[RPBE on rescaled r2SCAN geometries] Cu (Fm-3m), cleavage through a sheet of interstitial H in the (110) plane, 2.77 H per nm² or 1 per 4 primitive cells of the plane, neutral cell, cut between atomic planes 1.26 Å apart (remark: not checked against measurements): change in unrelaxed cleavage energy per H atom with respect to the pristine crystal = -0.41 eV, σ_max of the rigid traction–separation curve (estimated at the r²SCAN peak position) = 16.8 GPa, relative shift of the maximum traction from the pure-crystal value, estimated at the opening of maximum traction in r2SCAN = -3.9 %